DFT results

Al₂GeTe (I4̄2d), temperature: 300, mass of: Ge, mass: 28.1 by Boltzmann equation in r2SCAN, with Ge's mass set to 28.1 → relative coherence contribution to the lattice thermal conductivity at 300 K (BTE, r2SCAN, one element's mass changed) 1.00 %, r2SCAN BTE 4ph share of heat-carrying phonon scattering at T = 300 K with mass substitution on one element 8.0 %, Λ50 at 300 K (phonon BTE, r2SCAN, mass of one element changed) 175.4 nm, a-axis lattice thermal conductivity κ_lat at 300 K with mass substitution on one element (r2SCAN, phonon BTE) 16.16 W/(m K), b-axis lattice thermal conductivity at 300 K (BTE, r2SCAN) with the atomic mass of one element changed 16.16 W/(m K), phonon thermal conductivity in the c direction at 300 K from the BTE with r2SCAN force constants and one element assigned a different mass 14.36 W/(m K)
YSc₂N₃ (P3̄m1) by HSE → computed minimum vertical gap between the valence and conduction bands 1.76 eV, computed band gap in the presence of spin-orbit coupling 0.89 eV, density 4.94 g/cm³, energy above the lowest-energy combination of other phases 54 meV per atom